DFT results

TeMoO6 [P4/mbm], at 5 GPa / DFT (LDA) / hole mass (harmonic mean over directions) 1.650 m_e